crystal, space group, theory, calculated E_gap [eV]
C14H8Cu2N6O, C2/c, HSE06, 1.85
CH6N2, P21/c, HSE06, 5.40
AcCu3Rb2F12, #166, r2SCAN, 0.00
AmMgSi2O6, #15, HSE06, 1.97